formula  space group  method  result
orthorhombic LaNi3B  Imma, #74  r2SCAN  calculated band gap 0.0 eV
orthorhombic Sc2Nb3Si3  Amm2, #38  r2SCAN  volume 17 Å³/atom